Calculated properties

Hg3S2Se (Cmc21) was studied in HISS+SOC, where its calculated band gap equals 0.58 eV.
niobium(II) oxide (Pm-3m) was studied in PBEsol+DMFT, where its calculated band gap equals 0.00 eV. As measured, it has a band gap of 0 eV (NaCl type, a metal, no gap).